Simulation summary

We ran TM on Ge substituting for Nb in Nb3Ir [Pm-3n] (1 in 24) (remark: doubtful: it includes the strain energy of another functional's geometry) and found that its substitution energy E_sub is 0.07 eV.